r2SCAN predicts that Al₄TaTi₃ (C2/m) has a density of states within about 0.4 eV of the Fermi level of 0.685 states/eV per atom. PBEsol gives Zn₄Ge₄TeSe₃ (P3m1) a formation energy of -0.02 eV/atom. r2SCAN gives Os substituting for Ru in Ba2MgRuO6 (Fm-3m) (1 in 4) (remark: not the ground state) a density of states within about 0.4 eV of the Fermi level of 0.341 states/eV per atom, a spin polarisation near the Fermi level of 69.24 %, a net spin moment of the cell of 7.999 μB and a largest spin moment on one atom of 1.463 μB. PBEsol predicts that the (010) orthorhombic VBaS₃ surface (11.4 Å film) has a surface energy of 0.34 J/m2.